First-principles data

With r2SCAN, we obtain for Cd2AsBr [I-42d] a calculated Eg of 0.96 eV. Calculations on Ti2Ge (titanium germanide) [I4/mcm] with r²SCAN+rVV10 yield a magnetization M of 0.00 μB per atom.